RbK₂O₃N (#108) by r2SCAN meta-GGA => net magnetic moment μ 0.00 μB per atom
TiCs₂SiS₆ (#2) by r2SCAN+rVV10 => net magnetic moment μ 0.00 μB per atom
ZrAg₂BaS₄ (#23) by HSE06 hybrid DFT => net magnetic moment μ 0.00 μB per atom
Cr₂CuTe₃Br (#46) by r2SCAN+rVV10 => theoretical VBM–CBM gap 0.00 eV
WK₂NCl₅ (#107) by r2SCAN+U+rVV10 => net magnetic moment μ 0.00 μB per atom
Ni₃Th₃Sb₄ (#220) by r2SCAN meta-GGA => density ρ 10.15 g/cm3, energy above the lowest-energy combination of other phases -184 meV atom⁻¹, atomisation energy per atom 5.20 eV per atom
PaAg₂F₇ (#15) by r2SCAN+rVV10 => density ρ 7.33 g/cm3, energy above the lowest-energy combination of other phases -63 meV atom⁻¹, atomisation energy per atom 4.89 eV per atom
V₂OF₅ (#46) by r2SCAN+U => enthalpy of formation -3.00 eV per atom